{"formula": "Ti2PBi", "sg": "#194", "case": "(11-20) slab, slab thickness = 7.3 Å", "xc": "DFT-r2SCAN", "calculated band gap [eV]": 0.0}